| formula | space group | case | observed | functional | remark | work function [eV] |
|---|---|---|---|---|---|---|
| CuAl2-type Zr2Fe(101) surface | - | 8.3 Å film | - | DFT-LDA | - | 3.95 |
| BaCu2As2 | I4/mmm | (101) surface, 7.9 Å film | - | DFT (PBE) | - | 4.29 |
| AuNiSn | - | (001) film, about 12 Å thick | - | DFT-LDA | - | 4.73 |
| LiPt | - | (11-20) film, about 8 Å thick, with Au for the outermost Li | - | DFT (PBE) | - | 5.05 |
| Ta3CrTe4Se4 | - | nanosheet | - | r2SCAN meta-GGA | not the ground state | 4.87 |
| LaIrGe3(100) surface | I4mm, tetragonal | 8.9 Å film | - | r2SCAN meta-GGA | - | 4.17 |
| CuZnS2 | P3m1 | (11-20) surface, 7.3 Å film | - | PBE+D4 | - | 5.82 |
| 1T-CrTe2 | - | nanosheet, 2 layers | - | DFT-LDA | - | 5.38 |
| ordered Hf0.6Zr0.4(001) surface | C2/m, monoclinic | 7.2 Å film | - | DFT (PBE) | - | 3.64 |
| TlGaSeTe | P6_3mc, hexagonal | nanosheet, 2 layers | - | r2SCAN+rVV10 | - | 5.01 |
| IrNiGe2 | P21/m | (010) surface, 5.4 Å film | - | r2SCAN meta-GGA | - | 4.80 |
| SnPbSi4Ge6(010) surface | Cm, monoclinic | 12.2 Å film | - | DFT (PBE) | - | 4.45 |
| Al2NP | R-3m | (10-10) surface, 5.5 Å film | - | DFT (PBE) | - | 4.65 |
| Bi3Se4 | R-3m, rhombohedral | nanosheet, 1 layer | - | DFT-LDA | - | 4.76 |
| delta1-MoN(11-20) surface | - | 12.8 Å film | MoN (phase not stated): work function 5.33 eV (capacitor top electrode material) | DFT (PBEsol) | - | 4.37 |
| TiPdSi2(100) surface | Pmn2_1, orthorhombic | 7.8 Å film | - | DFT (PBE) | - | 4.55 |
| Ag3Sn | - | film, in (100) orientation,, about 7 Å thick | - | DFT (PBEsol) | - | 4.53 |
| half-Heusler YAuPb(110) surface | - | 11.9 Å film | - | revPBE | - | 3.74 |
| Cu2InAl3 | Fmm2 | (110) surface, 6.5 Å film | - | DFT (PBE) | - | 4.37 |
| rock-salt TiN | Fm-3m | (110) surface, 10.4 Å film | TiN (Fm-3m): work function 4.7 eV | DFT-LDA | - | 3.52 |
| Pd5Ni(10-10) surface | P-3m1, trigonal | 9.6 Å film | - | DFT (PBE) | - | 4.93 |
| arsenopyrite-type RuSbTe(001) surface | - | 12.1 Å film | - | DFT (PBEsol) | - | 4.73 |
| ordered FeS0.5Se0.5 | P2_1/m, monoclinic | nanosheet, 3 layers | - | DFT-LDA | doubtful | 4.87 |
| Pb3S2Se | P-3m1 | (11-20) surface, 6.3 Å film | - | HSE06 hybrid DFT | doubtful | 4.42 |
| IrPd(11-20) surface | R-3m, rhombohedral | 9.5 Å film | - | DFT (PBEsol) | - | 5.02 |
| φ-AgIn2(101) surface | I4/mcm, tetragonal | 8.9 Å film | - | DFT (PBEsol) | - | 4.08 |
| CsCl-type TiZn(110) surface | - | 6.6 Å film | - | DFT (PBE) | - | 3.88 |
| Li2Si | R-3m | (11-20) surface, 8.6 Å film | - | r2SCAN meta-GGA | - | 3.24 |
| CoAuCuIn(110) surface | F-43m, cubic | 6.4 Å film | - | AM05 | doubtful | 4.45 |
| Bi2Sb2SeTe5 | - | neutral Te vacancy (site 3 of 5) in a sheet, 20-atom cell | - | r2SCAN meta-GGA | doubtful | 4.67 |
| C1b NiMnSb(110) surface | - | 4.1 Å film | - | DFT (PBEsol) | - | 4.46 |
| Ga3B2As4Sb(11-20) surface | R3m, rhombohedral | 5.8 Å film | - | DFT (PBE) | doubtful | 4.93 |